crystal  symmetry  theory  average volume of carbon atoms by Bader partitioning [Å^3]  average volume of chlorine atoms by Bader partitioning [Å^3]  average volume of fluorine atoms by Bader partitioning [Å^3]
CCl2F2  Fdd2  r²SCAN+rVV10  3.8  29.4  15.6